{"formula": "SrCa3Mg4Si8O24", "sg": "P2, No. 3", "xc": "r2SCAN", "bulk elastic modulus [GPa]": 118}
{"formula": "BaZn(CN2)2", "sg": "Pbca, No. 61", "xc": "r2SCAN", "bulk elastic modulus [GPa]": 48}
{"formula": "CaB2O4", "sg": "P21/c, No. 14", "xc": "r2SCAN", "net spin moment [Bohr magnetons per atom]": 0.0}
{"formula": "TiPd5Si", "sg": "P4/mmm, No. 123", "case": "(0 0 1) slab", "xc": "r2SCAN", "surface energy per unit area [J/m^2]": 1.8}
{"formula": "Cu2Al2Se3S", "sg": "C2, No. 5", "xc": "r2SCAN", "G-modulus [GPa]": 33, "modulus of elasticity in tension [GPa]": 87}
{"formula": "Mg2SnGeP4", "sg": "I-4", "xc": "HSE06", "p-type Fermi surface complexity factor calculated with the HSE06 hybrid functional": 1.1, "smallest principal hole effective mass (HSE06) [m₀]": 0.50, "HSE06-calculated hole mass mh along the highest-mass direction [m₀]": 0.68, "HSE06 minimum direct VB1–VB2 splitting near the VBM [eV]": 0.07, "assured HSE06 complexity factor for holes": 1.1, "assured m*_DOS,h (HSE06) [m₀]": 0.63}
{"formula": "La2SF4", "sg": "R-3m, No. 166", "xc": "r2SCAN+U, at the ground state's structure", "estimated energy separation from the Ce³⁺ 5d state to the conduction band minimum [eV]": -0.04}
{"formula": "CaMn4Si2", "sg": "P42/mnm, No. 136", "xc": "r2SCAN", "bulk elastic modulus [GPa]": 71}
{"formula": "CoGa3(NO2)4(NO3)16", "sg": "C2", "case": "(11-1) surface, no spin", "xc": "r2SCAN+rVV10", "remark": "may be polar", "surface energy per unit area [J/m^2]": 0.3}
{"formula": "Hf3Co2Au3", "sg": "P-62m, No. 189", "case": "(10-11) slab", "xc": "r2SCAN", "surface energy per unit area [J/m^2]": 1.9}
{"formula": "Bi6WO12", "sg": "R-3, No. 148", "xc": "HSE06", "theoretical lowest direct bandgap [eV]": 3.67, "theoretical band-gap energy (incl. SOC) [eV]": 2.83}
{"formula": "Cu2HgGeTeS3", "sg": "Cm, No. 8", "xc": "HSE06", "theoretical lowest direct bandgap [eV]": 0.91, "calculated density [g/cc]": 5.84, "ΔE vs. competing phases [meV atom⁻¹]": 61}
{"formula": "K2NiP2", "sg": "Cmcm", "case": "neutral Ni vacancy, Ni-rich", "xc": "r2SCANh", "energy of formation [eV]": 1.5}
{"formula": "Sc9Te2", "sg": "Cmc21, No. 36", "xc": "r2SCAN+rVV10", "particle elongation (Gibbs–Wulff construction)": 1.03, "flatness of the minimum-surface-energy crystal shape": 1.16, "fraction of the Wulff shape covered by the predominant {hkl} family [%]": 23, "weighted surface energy γ̄ (Wulff shape) [J/m^2]": 1.27, "energy of formation for a particle 5 nanometres in size [eV atom⁻¹]": -0.283, "ECS sphericity": 0.95}
{"formula": "ZrNbO4", "sg": "C2/m", "xc": "r2SCAN", "net spin moment [Bohr magnetons per atom]": 0.0}
{"formula": "W2O3(PO4)2", "sg": "P21/m", "xc": "r2SCAN", "E_form [eV atom⁻¹]": -2.3}